Relaxed structures from a DFT study of these cases:
- an N vacancy with added F near the interface of h-BN on monolayer WSe2
- an N vacancy near the interface of h-BN on monolayer WSe2

They can include metastable forms and reference structures, such as a clean host or a free molecule. Learned potentials proposed many of the starting structures, and made any amorphous part.

A periodic cell (B84FN83Se32W16), relaxed in r2SCAN+rVV10:
216
Lattice="13.1978 0 0 0 11.4296 0 0 0 16.7688" pbc="T T T"
Se 2.951 0.959 1.54
Se 6.248 0.96 1.545
Se 9.544 0.959 1.537
Se 12.852 0.957 1.533
Se 1.309 3.815 1.538
Se 4.601 3.813 1.548
Se 7.9 3.817 1.548
Se 11.197 3.809 1.537
Se 2.955 6.672 1.545
Se 9.546 6.672 1.543
Se 12.85 6.671 1.536
Se 1.305 9.525 1.536
Se 4.605 9.53 1.545
Se 7.895 9.525 1.541
Se 11.204 9.53 1.534
Se 6.245 6.672 1.552
W 1.302 0.002 3.201
W 4.601 0.006 3.208
W 7.899 0.003 3.204
W 11.201 0.007 3.197
W 2.952 2.861 3.208
W 6.253 2.862 3.212
W 9.549 2.861 3.204
W 12.854 2.861 3.197
W 1.303 5.72 3.204
W 4.6 5.718 3.215
W 7.899 5.72 3.212
W 11.201 5.717 3.199
W 2.954 8.577 3.207
W 6.251 8.576 3.212
W 9.553 8.58 3.2
W 12.852 8.576 3.199
Se 2.946 0.956 4.871
Se 6.252 0.956 4.872
Se 9.549 0.956 4.864
Se 12.849 0.958 4.862
Se 1.301 3.815 4.868
Se 4.598 3.809 4.878
Se 7.904 3.814 4.878
Se 11.201 3.809 4.858
Se 2.947 6.673 4.874
Se 6.25 6.673 4.881
Se 9.556 6.674 4.859
Se 12.848 6.673 4.864
Se 1.298 9.527 4.868
Se 4.602 9.531 4.874
Se 7.902 9.528 4.869
Se 11.206 9.533 4.86
B 10.219 4.553 7.993
B 9.822 6.645 7.979
N 9.722 3.134 8.097
N 11.184 7.076 8.109
N 8.837 7.771 8.114
B 8.804 0.269 8.239
N 10.205 0.593 8.241
N 7.868 1.375 8.24
B 10.658 1.989 8.184
N 12.08 2.212 8.224
B 8.327 2.757 8.246
B 12.563 3.564 8.245
N 11.64 4.671 8.15
B 12.146 6.014 8.185
B 11.629 8.447 8.214
B 9.282 9.186 8.196
N 10.68 9.527 8.238
N 8.347 10.31 8.242
B 2.193 0.281 8.323
N 3.612 0.542 8.326
B 6.451 1.089 8.268
B 13.022 1.109 8.273
N 1.243 1.37 8.302
B 4.076 1.901 8.295
N 5.489 2.167 8.265
B 1.716 2.729 8.315
N 3.132 2.992 8.304
B 5.942 3.526 8.31
N 0.779 3.824 8.329
B 3.602 4.352 8.318
N 5.01 4.621 8.329
B 1.264 5.179 8.327
N 2.672 5.448 8.326
B 5.476 5.982 8.317
N 0.34 6.279 8.303
B 3.141 6.811 8.308
N 4.552 7.079 8.283
B 0.797 7.642 8.3
B 7.406 7.579 8.261
N 2.207 7.907 8.317
B 5.042 8.433 8.3
N 6.467 8.686 8.261
N 13.042 8.723 8.273
B 2.68 9.265 8.331
N 4.098 9.526 8.34
B 0.309 10.085 8.297
B 6.93 10.054 8.258
N 1.727 10.351 8.328
B 4.567 10.887 8.322
B 11.139 10.911 8.261
N 5.986 11.151 8.287
N 12.556 11.174 8.28
N 7.347 3.799 8.397
N 6.886 6.245 8.4
B 7.701 5.132 8.744
F 8.673 5.311 9.673
N 2.1 0.258 11.564
N 8.698 0.26 11.611
B 3.515 0.53 11.581
B 10.111 0.533 11.607
N 6.343 1.075 11.633
N 12.939 1.075 11.569
B 1.156 1.347 11.569
N 3.987 1.892 11.602
N 10.581 1.894 11.645
B 11.995 2.165 11.616
N 1.627 2.708 11.581
B 3.042 2.98 11.604
N 12.466 3.525 11.633
B 0.683 3.796 11.601
N 3.514 4.34 11.634
N 1.156 5.157 11.6
B 2.571 5.428 11.613
B 0.211 6.244 11.617
N 3.044 6.788 11.611
N 0.685 7.605 11.587
B 2.1 7.877 11.587
N 4.93 8.42 11.637
N 11.524 8.42 11.624
B 12.938 8.693 11.585
N 2.572 9.238 11.576
N 9.169 9.235 11.649
B 3.987 9.509 11.595
B 10.582 9.509 11.614
N 0.213 10.054 11.56
N 6.814 10.052 11.619
B 1.628 10.326 11.564
B 8.228 10.326 11.62
N 4.458 10.871 11.587
N 11.053 10.872 11.575
B 5.873 11.143 11.606
B 12.468 11.143 11.566
B 7.757 1.351 11.665
B 5.401 2.165 11.656
N 5.871 3.524 11.746
B 4.927 4.612 11.716
B 11.521 4.612 11.727
N 5.4 5.971 11.749
N 11.995 5.973 11.682
B 4.459 7.059 11.662
B 11.05 7.06 11.722
B 6.345 8.69 11.67
N 8.226 2.71 11.77
B 9.642 2.983 11.766
N 7.285 7.602 11.774
B 8.701 7.875 11.766
B 7.283 3.799 11.866
N 10.114 4.34 11.862
B 9.166 5.428 11.936
B 6.814 6.241 11.868
N 9.642 6.79 11.858
N 7.746 5.154 12.03
B 2.099 0.248 14.847
N 1.627 10.318 14.841
B 8.697 0.248 14.904
N 3.513 0.52 14.851
N 10.112 0.519 14.881
B 6.34 1.064 14.922
B 12.939 1.064 14.871
N 1.155 1.337 14.862
N 7.754 1.336 14.938
B 3.983 1.88 14.891
B 10.582 1.88 14.919
N 5.397 2.152 14.923
N 11.996 2.153 14.898
B 1.626 2.697 14.872
N 3.041 2.969 14.897
B 5.869 3.514 14.94
B 12.468 3.514 14.895
N 0.683 3.786 14.863
B 3.513 4.33 14.906
N 4.926 4.603 14.926
N 11.526 4.603 14.931
B 1.155 5.146 14.874
N 2.57 5.418 14.893
B 5.398 5.963 14.944
B 11.998 5.963 14.92
N 0.214 6.234 14.878
B 3.041 6.779 14.9
N 4.455 7.052 14.928
B 0.684 7.595 14.883
N 2.098 7.868 14.879
B 4.926 8.412 14.915
B 11.525 8.412 14.905
N 6.34 8.684 14.949
N 12.939 8.684 14.89
B 2.569 9.229 14.858
B 9.168 9.228 14.914
N 3.983 9.5 14.861
N 10.581 9.5 14.876
B 0.213 10.045 14.862
B 6.812 10.045 14.918
N 8.226 10.317 14.9
B 4.455 10.861 14.868
B 11.053 10.86 14.867
N 5.868 11.132 14.901
N 12.468 11.133 14.862
B 8.225 2.696 14.964
N 9.64 2.968 14.976
N 7.281 3.784 14.966
B 10.112 4.33 14.975
B 7.754 5.145 14.98
N 9.169 5.417 15.004
N 6.812 6.235 14.973
B 9.64 6.779 14.979
N 11.055 7.052 14.95
B 7.283 7.595 14.969
N 8.697 7.868 14.97

A periodic cell (B84FN83Se32W16, charge +2), relaxed in HSE06+D3(BJ):
216
Lattice="13.1978 0 0 0 11.4296 0 0 0 16.7688" pbc="T T T"
Se 1.774 0.242 1.592
Se 5.077 0.24 1.592
Se 8.376 0.246 1.597
Se 11.674 0.241 1.597
Se 0.121 3.097 1.599
Se 3.425 3.097 1.595
Se 6.727 3.099 1.599
Se 10.026 3.098 1.604
Se 8.38 5.95 1.605
Se 1.774 5.95 1.595
Se 5.077 5.954 1.595
Se 11.673 5.953 1.603
Se 0.124 8.809 1.597
Se 3.424 8.811 1.591
Se 6.729 8.811 1.595
Se 10.025 8.81 1.599
W 1.775 2.145 3.243
W 5.076 2.144 3.243
W 0.127 5.001 3.25
W 3.426 5.002 3.243
W 6.725 5.002 3.25
W 1.777 7.858 3.241
W 5.075 7.861 3.24
W 8.377 7.859 3.248
W 11.676 7.858 3.249
W 0.128 10.717 3.243
W 3.425 10.717 3.238
W 6.726 10.719 3.242
W 10.025 10.719 3.245
W 8.376 2.148 3.251
W 11.674 2.144 3.252
W 10.03 4.998 3.257
Se 1.778 0.241 4.887
Se 5.073 0.237 4.887
Se 8.372 0.241 4.892
Se 11.677 0.235 4.892
Se 0.129 3.094 4.896
Se 3.425 3.095 4.887
Se 6.72 3.096 4.895
Se 10.025 3.092 4.909
Se 1.779 5.955 4.892
Se 5.071 5.96 4.889
Se 8.377 5.952 4.898
Se 11.68 5.954 4.904
Se 0.132 8.812 4.89
Se 3.424 8.813 4.886
Se 6.721 8.813 4.886
Se 10.025 8.814 4.891
N 7.122 6.527 8.242
B 7.592 7.896 8.247
N 9.015 8.161 8.243
B 9.507 9.533 8.248
B 11.406 11.119 8.243
B 2.443 0.503 8.259
B 9.044 0.525 8.283
N 3.857 0.787 8.269
N 10.458 0.777 8.265
B 0.098 1.31 8.277
B 6.691 1.342 8.288
N 1.503 1.592 8.26
N 8.113 1.625 8.33
B 4.327 2.145 8.288
N 5.749 2.427 8.305
B 1.977 2.949 8.269
N 3.387 3.231 8.302
B 6.206 3.78 8.307
N 1.032 4.039 8.286
B 3.847 4.589 8.286
N 5.27 4.869 8.283
B 1.496 5.399 8.305
B 7.953 5.423 8.268
N 2.906 5.678 8.284
F 9.411 5.797 8.262
B 5.693 6.237 8.256
B 3.362 7.042 8.27
B 9.991 7.182 8.284
N 4.777 7.325 8.263
B 1.012 7.845 8.31
N 2.421 8.124 8.278
B 5.249 8.687 8.27
B 11.867 8.674 8.318
N 0.07 8.933 8.333
N 6.669 8.965 8.288
B 2.902 9.487 8.268
N 4.318 9.77 8.268
N 10.922 9.757 8.26
B 0.555 10.297 8.285
B 7.147 10.329 8.274
N 1.964 10.572 8.276
N 8.564 10.599 8.267
B 4.796 11.132 8.263
N 6.215 11.413 8.273
N 12.814 11.385 8.265
B 10.946 2.111 8.41
N 12.351 2.398 8.368
B 12.841 3.748 8.417
N 7.658 4.069 8.368
N 0.533 6.478 8.351
N 11.373 7.282 8.384
B 8.604 2.96 8.489
B 12.339 6.185 8.501
N 10.013 3.189 8.741
N 11.903 4.824 8.741
B 10.738 4.261 9.353
N 10.512 4.52 10.931
B 9.53 5.653 11.296
B 10.008 3.124 11.382
B 11.965 4.818 11.385
N 8.149 5.353 11.421
N 10.025 6.977 11.424
N 10.966 2.09 11.548
N 8.615 2.905 11.521
B 7.662 3.989 11.514
N 12.38 6.166 11.527
B 7.193 6.448 11.547
B 11.444 7.264 11.519
N 9.082 0.453 11.628
B 10.493 0.717 11.626
N 0.124 1.273 11.634
N 6.728 1.272 11.64
B 8.136 1.533 11.62
N 4.372 2.09 11.647
B 5.783 2.358 11.635
B 12.388 2.353 11.581
N 6.262 3.723 11.59
N 12.85 3.723 11.552
B 1.081 3.995 11.634
N 3.902 4.539 11.639
B 5.313 4.811 11.616
N 1.543 5.354 11.639
N 5.789 6.17 11.598
B 0.61 6.444 11.627
N 3.429 6.987 11.645
B 4.841 7.261 11.633
N 1.069 7.801 11.646
N 7.67 7.801 11.559
B 9.076 8.079 11.55
N 5.313 8.62 11.627
N 11.908 8.613 11.597
B 0.13 8.891 11.641
B 6.721 8.894 11.617
N 2.955 9.436 11.649
N 9.553 9.43 11.603
B 4.368 9.71 11.647
B 10.966 9.706 11.622
N 0.596 10.251 11.648
N 7.197 10.251 11.629
B 8.607 10.52 11.633
N 4.841 11.07 11.646
N 11.437 11.066 11.639
B 6.252 11.339 11.648
B 12.854 11.338 11.647
N 2.483 0.457 11.652
B 3.898 0.728 11.655
B 1.544 1.544 11.653
N 2.013 2.906 11.652
B 3.43 3.178 11.654
B 2.962 5.628 11.65
B 2.487 8.077 11.655
B 2.013 10.525 11.655
N 10.509 0.716 14.939
N 8.153 1.532 14.942
B 10.98 2.075 14.926
N 12.394 2.347 14.936
B 8.623 2.892 14.921
N 3.439 3.164 14.932
N 10.038 3.165 14.884
B 6.266 3.708 14.948
B 12.867 3.708 14.942
N 1.082 3.981 14.949
N 7.682 3.981 14.921
B 10.51 4.524 14.909
N 5.325 4.796 14.946
N 11.923 4.796 14.913
B 8.151 5.342 14.923
N 9.567 5.613 14.898
B 12.395 6.158 14.935
N 0.61 6.43 14.944
N 7.209 6.43 14.925
B 10.038 6.975 14.924
N 11.452 7.247 14.923
B 1.082 7.791 14.949
B 7.68 7.791 14.926
N 9.095 8.062 14.922
B 11.925 8.608 14.935
N 0.14 8.879 14.923
N 6.738 8.879 14.917
B 9.567 9.423 14.944
N 10.981 9.696 14.943
B 7.21 10.239 14.945
N 8.624 10.511 14.943
B 2.496 0.442 14.977
B 9.095 0.443 14.95
N 3.91 0.715 14.971
B 0.14 1.259 14.963
B 6.738 1.259 14.961
N 1.553 1.532 14.967
B 4.38 2.075 14.957
N 5.795 2.347 14.954
B 2.026 2.892 14.955
B 3.91 4.524 14.951
B 1.554 5.342 14.96
N 2.968 5.613 14.961
B 5.794 6.157 14.951
B 3.439 6.974 14.97
N 4.853 7.247 14.96
N 2.495 8.062 14.965
B 5.324 8.607 14.954
B 2.968 9.423 14.976
N 4.382 9.696 14.97
B 0.612 10.239 14.955
N 2.025 10.511 14.969
B 4.853 11.056 14.975
B 11.453 11.057 14.956
N 6.268 11.328 14.961
N 12.867 11.328 14.957

A periodic cell (B84FN83Se32W16, charge +2), relaxed in HSE06+D3(BJ):
216
Lattice="13.1978 0 0 0 11.4296 0 0 0 16.7688" pbc="T T T"
Se 2.165 1.292 1.591
Se 5.468 1.289 1.593
Se 8.77 1.312 1.624
Se 12.061 1.314 1.627
Se 0.492 4.139 1.621
Se 3.816 4.145 1.591
Se 7.13 4.143 1.627
Se 2.162 6.996 1.593
Se 5.481 6.999 1.599
Se 8.783 6.999 1.634
Se 12.053 7.002 1.624
Se 0.512 9.868 1.595
Se 3.815 9.862 1.586
Se 7.121 9.861 1.599
Se 10.41 9.872 1.611
Se 10.411 4.154 1.701
W 3.816 0.336 3.238
W 7.112 0.335 3.25
W 2.171 3.194 3.246
W 5.457 3.191 3.25
W 3.82 6.05 3.241
W 2.168 8.91 3.237
W 5.464 8.911 3.242
W 0.524 0.338 3.251
W 10.415 0.342 3.266
W 8.742 3.184 3.318
W 12.08 3.191 3.318
W 0.521 6.054 3.258
W 7.117 6.054 3.268
W 10.424 6.084 3.317
W 8.762 8.917 3.265
W 12.07 8.921 3.257
Se 8.75 1.247 4.916
Se 2.179 1.289 4.895
Se 5.454 1.281 4.893
Se 12.079 1.253 4.918
Se 3.812 4.15 4.893
Se 0.56 4.16 4.911
Se 7.067 4.156 4.917
Se 2.18 7.009 4.891
Se 5.455 7.013 4.896
Se 8.742 7.029 4.93
Se 12.108 7.039 4.917
Se 0.533 9.865 4.895
Se 3.811 9.864 4.887
Se 7.097 9.865 4.899
Se 10.416 9.867 4.908
Se 10.394 4.162 4.979
B 10.665 3.877 7.168
N 9.92 2.815 7.718
N 11.829 4.464 7.7
B 8.51 2.595 8.009
B 12.254 5.832 7.964
B 10.863 1.738 8.061
B 12.762 3.383 8.069
N 0.447 6.118 8.137
N 11.283 6.915 8.134
B 8.955 0.161 8.229
N 10.371 0.41 8.221
N 8.025 1.263 8.197
N 12.262 2.041 8.154
B 6.12 3.421 8.248
N 0.945 3.678 8.248
N 7.574 3.705 8.163
B 1.409 5.038 8.21
B 7.867 5.061 8.23
F 9.323 5.433 8.227
B 9.901 6.819 8.234
B 0.925 7.485 8.234
B 11.777 8.308 8.237
N 13.179 8.57 8.242
B 2.355 0.144 8.313
N 3.769 0.426 8.302
B 0.008 0.95 8.272
B 6.603 0.982 8.269
N 1.412 1.231 8.316
B 4.241 1.785 8.297
N 5.663 2.07 8.274
B 1.888 2.587 8.306
N 3.299 2.87 8.3
B 3.759 4.229 8.284
N 5.183 4.51 8.276
N 2.816 5.318 8.266
B 5.607 5.878 8.294
N 7.038 6.165 8.285
B 3.274 6.682 8.298
N 4.688 6.963 8.322
B 7.507 7.534 8.321
N 2.333 7.765 8.299
N 8.93 7.8 8.325
B 5.16 8.325 8.331
N 6.582 8.603 8.322
B 2.814 9.127 8.317
B 9.419 9.17 8.314
N 4.23 9.408 8.333
N 10.834 9.39 8.306
B 0.466 9.936 8.282
B 7.059 9.968 8.304
N 1.876 10.213 8.301
N 8.476 10.238 8.289
B 4.707 10.771 8.315
B 11.318 10.753 8.284
N 12.723 11.024 8.284
N 6.126 11.053 8.299
N 10.369 4.252 11.543
N 2.356 0.17 11.623
N 8.954 0.17 11.592
B 3.769 0.442 11.63
B 10.369 0.442 11.591
N 6.598 0.986 11.605
N 13.196 0.986 11.595
B 1.413 1.258 11.614
B 8.011 1.257 11.595
N 4.241 1.803 11.618
N 10.84 1.802 11.566
B 5.654 2.074 11.612
B 12.255 2.074 11.582
N 1.885 2.619 11.604
N 8.483 2.619 11.566
B 3.298 2.891 11.617
B 9.898 2.889 11.565
N 6.127 3.435 11.592
N 12.725 3.435 11.568
B 0.943 3.708 11.594
B 7.539 3.705 11.58
N 3.77 4.252 11.611
B 5.183 4.523 11.611
B 11.785 4.523 11.564
N 1.413 5.068 11.593
N 8.012 5.068 11.55
B 2.827 5.341 11.615
B 9.428 5.339 11.564
N 5.656 5.885 11.605
N 12.254 5.884 11.563
B 0.472 6.157 11.593
B 7.067 6.157 11.596
N 3.299 6.701 11.618
N 9.897 6.701 11.55
B 4.711 6.974 11.626
B 11.315 6.973 11.577
N 0.942 7.517 11.602
N 7.541 7.517 11.594
B 2.356 7.79 11.623
B 8.954 7.791 11.593
N 5.184 8.334 11.626
N 11.783 8.333 11.587
B 0 8.606 11.608
B 6.596 8.607 11.623
N 9.426 9.15 11.595
N 2.827 9.15 11.627
B 4.24 9.423 11.636
B 10.841 9.423 11.601
N 0.47 9.966 11.612
N 7.069 9.966 11.617
B 1.885 10.239 11.627
B 8.482 10.239 11.611
N 4.712 10.783 11.629
N 11.311 10.783 11.595
B 6.125 11.055 11.625
B 12.726 11.055 11.607
N 7.546 3.717 14.95
N 4.246 9.432 14.948
B 2.36 0.18 14.969
B 8.959 0.18 14.972
N 3.774 0.452 14.98
N 10.373 0.452 14.983
B 0.003 0.996 14.96
B 6.602 0.996 14.961
N 1.417 1.268 14.953
N 8.015 1.268 14.957
B 4.246 1.812 14.969
B 10.845 1.813 14.974
N 5.66 2.086 14.955
N 12.259 2.086 14.958
B 1.889 2.628 14.956
B 8.488 2.628 14.959
N 3.303 2.9 14.97
N 9.902 2.901 14.976
B 6.131 3.445 14.957
B 12.731 3.445 14.961
N 0.947 3.717 14.952
B 3.774 4.261 14.973
B 10.373 4.261 14.977
N 5.189 4.534 14.971
N 11.787 4.534 14.976
B 1.417 5.077 14.969
B 8.016 5.077 14.97
N 2.831 5.35 14.973
N 9.43 5.35 14.975
B 5.659 5.895 14.97
B 12.258 5.895 14.972
N 0.475 6.167 14.981
N 7.074 6.166 14.98
B 3.302 6.711 14.96
B 9.902 6.711 14.962
N 4.716 6.983 14.954
N 11.315 6.983 14.954
B 0.947 7.527 14.97
B 7.545 7.528 14.972
N 2.36 7.8 14.956
N 8.959 7.8 14.959
B 5.188 8.343 14.956
B 11.787 8.343 14.956
N 0.003 8.615 14.971
N 6.602 8.615 14.971
B 2.832 9.16 14.957
B 9.431 9.161 14.959
N 10.845 9.432 14.95
B 0.475 9.976 14.974
B 7.074 9.976 14.974
N 1.889 10.249 14.973
N 8.488 10.249 14.973
B 4.717 10.792 14.968
B 11.316 10.793 14.97
N 6.131 11.065 14.974
N 12.73 11.065 14.974

A periodic cell (B84FN83Se32W16, charge +1, net moment 1 μB), relaxed in HSE06+D3(BJ):
216
Lattice="13.1978 0 0 0 11.4296 0 0 0 16.7688" pbc="T T T"
Se 2.575 0.728 1.571
Se 5.873 0.734 1.576
Se 9.169 0.731 1.575
Se 12.471 0.733 1.567
Se 0.929 3.588 1.569
Se 4.226 3.589 1.574
Se 7.524 3.59 1.582
Se 10.819 3.592 1.577
Se 2.574 6.448 1.575
Se 5.875 6.443 1.582
Se 9.168 6.45 1.581
Se 12.469 6.444 1.575
Se 0.925 9.301 1.569
Se 4.228 9.3 1.576
Se 7.523 9.302 1.579
Se 10.819 9.3 1.576
W 2.577 2.634 3.22
W 5.872 2.636 3.225
W 9.172 2.633 3.228
W 12.479 2.635 3.214
W 0.925 5.492 3.221
W 4.222 5.492 3.226
W 7.525 5.493 3.234
W 10.819 5.5 3.229
W 5.874 8.349 3.228
W 2.574 8.352 3.222
W 9.172 8.351 3.229
W 12.475 8.351 3.22
W 0.924 11.207 3.217
W 4.224 11.207 3.222
W 7.522 11.209 3.226
W 10.824 11.21 3.22
Se 2.571 0.729 4.867
Se 5.869 0.733 4.872
Se 9.174 0.726 4.871
Se 12.474 0.734 4.864
Se 0.928 3.585 4.865
Se 4.22 3.586 4.872
Se 7.521 3.583 4.876
Se 10.826 3.591 4.858
Se 2.57 6.45 4.87
Se 5.869 6.444 4.877
Se 9.173 6.448 4.887
Se 12.475 6.45 4.868
Se 0.924 9.305 4.868
Se 4.222 9.303 4.871
Se 7.521 9.305 4.876
Se 10.828 9.305 4.869
B 10.403 4.209 7.527
N 11.7 4.627 7.943
N 9.803 2.991 7.955
B 10.744 1.906 8.139
B 12.639 3.543 8.148
B 12.136 5.982 8.133
B 8.843 0.319 8.241
B 13.092 1.104 8.239
N 7.906 1.415 8.231
N 12.152 2.19 8.162
B 8.399 2.759 8.15
N 0.338 6.276 8.24
B 2.243 0.3 8.274
N 3.658 0.583 8.284
N 10.259 0.564 8.253
B 6.488 1.136 8.263
N 1.302 1.385 8.266
B 4.13 1.942 8.271
N 5.551 2.227 8.255
B 1.776 2.744 8.283
N 3.188 3.026 8.28
B 6.011 3.582 8.271
N 0.835 3.831 8.283
N 7.458 3.871 8.3
B 3.648 4.386 8.274
N 5.069 4.668 8.271
B 1.294 5.192 8.264
N 2.705 5.473 8.276
B 5.498 6.035 8.274
N 6.924 6.323 8.333
B 3.162 6.837 8.268
N 4.576 7.121 8.269
N 11.165 7.072 8.269
B 0.812 7.64 8.262
B 7.392 7.691 8.332
N 2.222 7.922 8.271
N 8.813 7.957 8.328
B 5.046 8.483 8.296
B 11.658 8.462 8.278
N 13.063 8.725 8.262
N 6.466 8.761 8.302
B 2.7 9.284 8.286
B 9.304 9.325 8.293
N 10.717 9.548 8.311
N 4.115 9.566 8.312
B 0.351 10.09 8.27
B 6.945 10.124 8.286
N 1.762 10.369 8.274
N 8.361 10.394 8.269
B 4.594 10.927 8.3
B 11.202 10.909 8.287
N 6.011 11.207 8.291
N 12.611 11.176 8.274
B 7.766 5.224 8.413
B 9.781 6.963 8.39
F 9.166 5.643 8.781
N 2.239 0.329 11.607
N 8.838 0.329 11.604
B 3.653 0.601 11.614
B 10.252 0.601 11.603
N 6.481 1.145 11.609
N 13.08 1.146 11.594
B 1.297 1.418 11.603
B 7.895 1.417 11.61
N 4.125 1.962 11.61
N 10.723 1.962 11.59
B 5.537 2.233 11.615
B 12.138 2.234 11.594
N 1.768 2.778 11.6
N 8.367 2.778 11.604
B 9.781 3.049 11.607
B 3.182 3.05 11.611
N 6.01 3.594 11.613
N 12.609 3.595 11.59
B 0.826 3.867 11.6
B 7.423 3.864 11.622
N 3.654 4.411 11.611
N 10.252 4.411 11.613
B 5.066 4.683 11.622
B 11.668 4.682 11.607
N 1.297 5.228 11.601
N 7.896 5.227 11.616
B 2.711 5.5 11.613
B 9.311 5.498 11.636
N 5.539 6.044 11.623
N 12.138 6.044 11.603
B 0.355 6.316 11.607
B 6.95 6.317 11.635
N 3.182 6.86 11.614
N 9.781 6.86 11.616
B 4.595 7.133 11.626
B 11.198 7.133 11.621
N 0.825 7.677 11.606
N 7.424 7.676 11.626
B 2.24 7.949 11.615
B 8.838 7.951 11.633
N 5.067 8.493 11.622
N 11.666 8.493 11.611
B 6.479 8.767 11.63
B 13.082 8.766 11.612
N 2.711 9.309 11.613
N 9.309 9.309 11.619
B 4.124 9.582 11.621
B 10.724 9.582 11.618
N 0.354 10.126 11.606
N 6.952 10.126 11.618
B 1.768 10.398 11.612
B 8.366 10.399 11.62
N 4.596 10.942 11.615
N 11.195 10.942 11.602
B 6.009 11.215 11.619
B 12.61 11.215 11.604
N 3.659 0.612 14.946
N 10.258 0.612 14.944
B 13.085 1.155 14.949
B 1.772 2.789 14.939
B 8.371 2.789 14.943
N 3.186 3.06 14.949
N 9.785 3.06 14.948
B 6.015 3.605 14.948
B 12.614 3.605 14.941
N 0.83 3.878 14.917
N 7.429 3.878 14.923
B 10.257 4.421 14.95
B 1.302 5.237 14.933
B 7.9 5.237 14.939
N 2.716 5.509 14.941
N 9.314 5.509 14.942
N 0.359 6.326 14.945
B 5.071 8.504 14.947
B 11.67 8.504 14.942
N 13.084 8.775 14.948
B 2.716 9.32 14.946
B 9.315 9.321 14.948
N 4.129 9.592 14.924
N 10.728 9.593 14.921
B 0.359 10.136 14.947
B 4.601 10.952 14.937
B 11.2 10.952 14.933
N 6.015 11.224 14.943
N 12.614 11.224 14.936
B 2.244 0.34 14.952
B 8.843 0.34 14.955
B 6.486 1.155 14.956
N 1.301 1.428 14.95
N 7.9 1.428 14.955
B 4.129 1.972 14.955
B 10.729 1.972 14.952
N 5.543 2.245 14.959
N 12.142 2.245 14.953
B 3.658 4.421 14.951
N 5.072 4.694 14.956
N 11.671 4.694 14.951
B 5.543 6.055 14.959
B 12.143 6.055 14.954
N 6.958 6.326 14.951
B 3.186 6.87 14.956
B 9.786 6.87 14.957
N 4.6 7.143 14.959
N 11.199 7.143 14.954
B 0.83 7.687 14.954
B 7.429 7.687 14.961
N 2.244 7.96 14.959
N 8.843 7.96 14.962
N 6.485 8.775 14.955
B 6.957 10.136 14.954
N 1.773 10.409 14.952
N 8.372 10.409 14.956
